DFT results

Formula; Symmetry; System; Functional; Remark; Result; lab value
GaSF; P3m1; -; vdW-DF2; -; average electron effective mass 0.27 mₑ; -
germanium monoxide (GeO); P6_3mc; -; DFT (LDA); -; computed band gap Eg 1.00 eV; -
TaW7; Cmmm; -; EAM (force field); -; mean atomic volume 16.1 Å³ per atom; -
S; I4/mmm; at 3 GPa; HSE06+D3(BJ); without LO-TO splitting; top zone-centre optical mode 786 cm⁻¹; S (orthorhombic (rhombic), Fddd) at ambient pressure: highest zone-centre phonon = 473 cm⁻¹ (polycrystal, 300 K, Raman-active Ag internal mode, Raman scattering)
CoNi3Se2S2; Cmm2; -; DFT-PBEsol; -; "lattice parameter a 7.133 Å; lattice constant b 7.346 Å; c 5.107 Å; crystallographic density Dx 5.673 g/cm^3; average nearest-neighbour interatomic distance 2.193 Å"; -
Hf5Pd; Cmmm; -; DFT-r2SCAN; -; mean atomic volume 20.6 Å³ per atom; -
Pb2CdS2Se; Imm2; +1.5% shear strain between [001] and [100]; DFT-PBEsol; -; computed min. direct gap 1.016 eV; -
Cs5AgO2Te; P4/mmm; -; PBE0; -; computed min. direct gap 2.941 eV; -
Cr3NbHf2N6; P3m1; -; DFT-r2SCAN; -; "electronic DOS in a window of about ±0.4 eV centered on the Fermi energy 0.278 states/eV per atom; spin polarisation near the Fermi level -0.39 %; largest single-site spin moment (m_max) 2.790 μB"; -
Pd3In2; P-3m1; -; r²SCAN-L; -; mean atomic volume 19.3 Å³ per atom; -
NaFe2Sb2; I4/mmm; +1.6% uniaxial strain along [100], other dimensions held; DFT-PBEsol; -; "electronic DOS in a window of about ±0.2 eV centered on the Fermi energy 0.486 states/eV per atom; spin polarisation near the Fermi level 4.85 %; largest single-site spin moment (m_max) 2.053 μB; energy relative to the unstrained structure 0.811 meV/atom; axial stress under uniaxial loading (tensile positive) 1.069 GPa"; -
HfZrCu2Ga2; P-6m2; P-6m2 order with 25% unlike pairs; MGGAC; -; computed band gap Eg 0.00 eV; -
ordered Cd0.25Hg0.75S; Pc; -; DFT-HSE06; -; computed band gap Eg 0.79 eV; -
Ni7PtSn8; P-3m1; -; SevenNet-0 (machine-learned potential); -; ΔEf -0.30 eV per atom; -
Lu4SnSiS2; I-4m2; on the lattice of Y4SnSiS2; PBEsol+U+SOC; -; computed band gap Eg 0.00 eV; -
Ru2Ni2Ge3Si; Pm; -; DFT (LDA); doubtful: it includes the strain energy of another functional's geometry; ΔEf -0.37 eV per atom; -
Cs2PdCdBr6; I4/mmm; -; DFT-HSE06; -; "computed min. direct gap 2.405 eV; median optical transition energy 8.009 eV"; -
ordered CaIn0.8Al0.2; P4/mmm; on the lattice of Ca5Mg4Al; M06-SX; -; computed band gap Eg 0.00 eV; -
Ir2CoPt; P4mm; spins 90° spiral; rVV10; -; "electronic DOS in a window of about ±0.4 eV centered on the Fermi energy 1.380 states/eV per atom; largest single-site spin moment (m_max) 1.385 μB"; -
IrCu4Al5; P4/mmm; -; vdW-DF3-opt1; -; electronic DOS in a window of about ±0.2 eV centered on the Fermi energy 0.296 states/eV per atom; -
Mg4Pt2PdIn; R-3m; -; SOGGA11; -; ΔEf -0.63 eV per atom; -
Nb3V; Cmcm; -3% uniaxial strain along [001], other dimensions held; DFT (LDA); -; electronic DOS in a window of about ±0.2 eV centered on the Fermi energy 1.449 states/eV per atom; -
CrPd9Ag2; P4/mmm; spins ferromagnetic; DFT-r2SCAN; -; "lattice parameter a 3.944 Å; c 11.77 Å; crystallographic density Dx 11.12 g/cm^3; average nearest-neighbour interatomic distance 2.759 Å"; -
Zr2PdLi3Al2; P3m1; -; r²SCAN+rVV10; -; mean atomic volume 16.7 Å³ per atom; -
V4CoSe8; C2/m; -; DFT-PBEsol; -; ΔEf -0.69 eV per atom; -
hcp Fe; P63/mmc; -; DFT (LDA); -; "electronic DOS in a window of about ±0.2 eV centered on the Fermi energy 1.116 states/eV per atom; average Fermi velocity 3.860 10⁵ m/s"; -
BaMn2Sn2; I4/mmm; -; HSE12; -; computed band gap Eg 0.00 eV; -
Ta3Nb2CrC6; P3m1; -4.5% uniaxial strain along [1-100], other dimensions held; DFT-r2SCAN; -; net spin moment 0.18 μ_B/atom; -
Hg2Ga2S3Se; R3m; -; DFT (LDA); doubtful: it includes the strain energy of another functional's geometry; ΔEf -0.31 eV per atom; -
PbMoF6; P312; +3% uniaxial strain along [0001]; DFT-r2SCAN; -; mean atomic volume 16.9 Å³ per atom; -
Ta2Nb4As3P3; Cm; -; DFT-HSE06; -; electronic DOS in a window of about ±0.4 eV centered on the Fermi energy 0.148 states/eV per atom; -
Sc3SbO3; C2/m; -; DFT-PBEsol; -; ΔEf -2.83 eV per atom; -